Calculated properties

Compound	Space group	Case	Theory	Remark	Result
WMo<sub>2</sub>Ge<sub>4</sub>Si<sub>2</sub>	Fmm2	-	MACE-MPA-0 (machine-learned potential)	without LO-TO splitting	top zone-centre optical mode 359 cm-1
Cu<sub>4</sub>Si<sub>2</sub>Te<sub>3</sub>Se<sub>3</sub>	P1	-	DFT (r2SCAN)	-	harmonic mean of the directional hole effective masses 0.220 m_0; energy of mixing ΔE<sub>mix</sub> (reference states: Cu<sub>2</sub>SiSe<sub>3</sub> and Cu<sub>2</sub>SiTe<sub>3</sub>, both in space group Cc) 17.37 meV atom⁻¹
wurtzite ZnS	P63mc	Te substituting for S, 25% Te	DFT-LDA	-	computed HOMO-LUMO gap 0.055 eV
InGa<sub>5</sub>PSb<sub>5</sub>	P3m1	zinc-for-gallium substitution (site 1 of 5), substituted fraction x = 1/20	DFT (r2SCAN)	-	lattice parameter a 4.300 Å; c 21.21 Å; average distance from the dopant site to its 4 nearest neighbors 2.596 Å; relative variation of the volume per atom -0.340 %
In<sub>4</sub>Ga<sub>2</sub>Te<sub>3</sub>Se<sub>3</sub>	Cm	-	DFT-LDA	doubtful: it includes the strain energy of another functional's geometry	formation energy -0.37 eV atom⁻¹
AlB<sub>5</sub>N<sub>6</sub>	P3m1	silicon-for-boron substitution (site 3 of 5), 5% Si substitution	hybrid DFT (HSE06)	-	computed maximum bandgap in the neighbourhood of the Fermi energy 1.528 eV; computed HOMO-LUMO gap 1.159 eV; net μ<sub>spin</sub> per cell 1 μB; highest spin moment of any atom 0.097 μB
KRb2SnPbCl8	P-1	-	DFT (r2SCAN)	-	energy of mixing ΔE<sub>mix</sub> (reference states: KRb<sub>2</sub>Pb<sub>2</sub>Cl<sub>8</sub> and KRb<sub>2</sub>Sn<sub>2</sub>Cl<sub>8</sub>, both in space group P-1) -37.28 meV atom⁻¹
HfPtAl	P-62m	cobalt-for-platinum substitution (next to 3 Al and 6 Hf), substituted fraction x = 1/9	DFT (r2SCAN)	-	electronic DOS in a window of about ±0.4 eV centered on the Fermi energy 0.323 states/eV per atom